{"compound": "a-SiO2 (4.1 OH/nm²)", "system": "Sn atom (in C4H12N2Sn; bonded to 2 N, and to 2 O of the surface) of the adsorbed product of the step O-H* + O-Sn(NMe2)3* → (O)2Sn(NMe2)2* + HNMe2 (earlier: Sn(NMe2)4 binds at O-H and loses NMe2 as HNMe2), adsorbate coverage of 0.69 per nm²", "method": "r2SCAN ΔSCF on r2SCAN+rVV10 geometries", "remark": "not checked against measurements; one small patch, and a learned potential made the glass; the surface is metastable, as it has a lower form; the product may have lower forms", "core-level Sn 3d5/2 binding-energy shift (relative to Sn bonded to 4 N in gaseous Sn(NMe2)4) [eV]": 1.76, "initial-state part of the Sn 3d5/2 shift (relative to Sn bonded to 4 N in gaseous Sn(NMe2)4) [eV]": 2.12, "final-state (screening) part of the Sn 3d5/2 shift (relative to Sn bonded to 4 N in gaseous Sn(NMe2)4) [eV]": -0.36}